DFT results

revPBE gives MnFe2 in Cmmm, no. 65 (ε_biax = +1% in the (001) plane) a net magnetization of 1.79 μ_B/atom.

r2SCAN predicts that Ge2SiN4 in Pm, no. 6 has a calculated E_gap of 3.31 eV.

MACE-MPA-0 (machine-learned potential) predicts that CoPt3Ge2Si2 in Pm, no. 6 has a wavenumber of the lowest-lying optical phonon at the Brillouin zone centre (negative if imaginary) of 53.79 cm-1.

HSE06@PBE predicts that Zr2Rh2BiSb in R3m has a calculated E_gap of 1.21 eV.

PET-OMat-S (machine-learned potential) gives Co2Ni3Si10 in C2/m, no. 12 a formation energy of -0.42 eV per atom.

PBEsol predicts that HfNi4Sn in F-43m, no. 216 (ε_biax = +2% in the (001) plane) has a V/N of 13.4 Å³ per atom.

PBEsol predicts that ReFe3Ge8 in C222, no. 21 has a DOS within ~0.4 eV of E_F of 0.521 states/eV per atom, a spin polarisation of the electronic states near the Fermi level of -22.51 % and a largest local spin magnetic moment μ_spin of 1.545 μ_B.

MACE-MPA-0 (machine-learned potential) predicts that ordered Ge0.5Si0.5O2 in P63, no. 173 (-1.5% (0001) biaxial strain, out-of-plane dimension fixed) has an E_strain of 2.022 meV atom⁻¹ and an average in-plane stress (tensile positive) of -1.299 GPa.